DFT results

crystal; space group; method; result
AgTeO₄; P1̄; r²SCAN; "electron density-of-states effective mass 6.3 m_0; effective density of states at the conduction band edge at room temperature 3.9e+20 per cm³; energy distance to the next-lowest conduction band with the same spin orientation 1.27 eV; valence-band hole effective mass 2.1 m_0; density of states effective mass of holes 3.7 m_0; valence band effective density of states N_v at room temperature 1.8e+20 per cm³"
C10H6BrN3S; P-1; r2SCAN+rVV10; "electron density-of-states effective mass 5.9 m_0; effective density of states at the conduction band edge at room temperature 3.6e+20 per cm³; energy separation between the two lowest conduction bands 0.06 eV; valence-band hole effective mass 2.5 m_0; density of states effective mass of holes 5.6 m_0; valence band effective density of states N_v at room temperature 3.3e+20 per cm³"